At the MACE-MPA-0 (machine-learned potential) level, TiCo2Mn (Fm-3m) shows a volume of 12.6 Å3/atom.
According to LDA (VWN), the (0001) surface of AgMg3 (P63/mmc) (7.3 Å film) has a calculated band gap of 0.00 eV. Experimentally, bulk AgMg3 (phase not stated) has a band gap of 0 eV (metallic, no gap).
At the DFT (PBE) level, the (001) surface of CoCu (Pmmn) (5.0 Å film) shows a net magnetization of 0.77 μB/atom.
At the DFT (PBEsol) level, a neutral Hf-on-Ti antisite defect (Hf$_\text{Ti}$) (site 1 of 3) in IrTi$_3$Hf$_4$Si$_8$ (Pm) (32-atom cell) shows a N(E) within ~0.4 eV of E$_F$ of 0.429 states/eV per atom.
According to DFT (PBEsol), F on the O site (F$_\text{O}$) (site 4 of 6) in MoW$_3$O$_{12}$ (P4) (8.33% F) (remark: doubtful) has a ΔV/V (per-atom volumes) of 2.895 %.
According to DFT (r2SCAN), a (001)-oriented surface of alpha-VSr$_2$O$_4$ (I4/mmm) (6.3 Å film) has a net magnetization of 0.14 μB/atom.
According to DFT (PBEsol), a neutral interstitial C atom (C$_\text{i}$) in Mo$_2$Hf (Fd-3m) (24-atom cell) has a largest displacement of a host atom of 0.528 Å.
According to PET-OMat-S+D3(BJ) (machine-learned potential), the (11-20) surface of Ga2In3As5 (R3m) (6.3 Å film) has an E$_{surf}$ of 0.69 J m-2.
At the PBE0@PBE level, cubic perovskite strontium tin oxide shows a calculated band gap of 3.84 eV. When SrSnO3 (perovskite, Pnma) is measured, the optical gap is 4.06 eV.
According to DFT (PBEsol), a (11-20)-oriented surface of Sc$_2$OSeTe (R3m) (5.5 Å film) has an avg. NN distance r$_{NN}$ of 2.320 Å, an extent of the slab's atomic coordinates along the surface normal of 5.037 Å and a shortest interatomic distance of 1.861 Å.
According to DFT (r2SCAN), InScYN$_3$ (Imm2) has a volume of 13.0 Å3/atom.
At the MACE-MPA-0 (machine-learned potential) level, ZrHfGe$_2$O$_8$ (I-4m2) shows a VRH shear modulus G of 76.72 GPa, a Young's modulus E in the Hill approximation of 203.3 GPa, an elastic stiffness coefficient c$_{11}$ of 329.7 GPa, an elastic stiffness coefficient c$_{12}$ of 75.79 GPa, an elastic stiffness coefficient c$_{13}$ of 137.7 GPa and an elastic stiffness coefficient c$_{33}$ of 415.1 GPa.
At the PET-OMAD-S (machine-learned potential) level, a (010)-oriented surface of Ti$_2$ZrN$_3$ (Immm) (8.8 Å film) shows an E$_{surf}$ of 1.31 J m-2.
At the DFT (PBE) level, CrNa$_4$SO$_8$ (Amm2) shows a hole conductivity effective mass (directional harmonic mean) of 3.998 m0.
At the AM05 level, a (11-20)-oriented surface of Al$_2$InN$_2$P (P3m1) (3.5 Å film) shows a calculated minimum direct band gap of 2.292 eV.
At the DFT (PBE) level, S on the Sb site (S$_\text{Sb}$) (site 2 of 2) in Ga$_4$Sb$_3$Bi (P-4m2) (1 in 12) shows a cell length a of 4.439 Å, a cell length c of 12.41 Å, an average nearest-neighbor distance at the 4-coordinate dopant site of 2.571 Å and a ΔV/V (per-atom volumes) of -0.955 %.